DFT results

Calculations on Sn4Ge4SeSTe6 (Pm, No. 6) ((001) plane strained biaxially by +1%) with DFT (PBEsol) yield a calculated minimum direct energy gap of 0.165 eV.
Calculations on Hg3Zn3Se4Te2 (P3m1) (+2% biaxial strain in the (0001) plane) with DFT (r2SCAN) yield an εzz (z normal to the (0001) plane) of -1.489 %.